Calculated properties

SmOs2Si2 (I4/mmm), (001) surface; r²SCAN; surface energy: 1.64 J/m2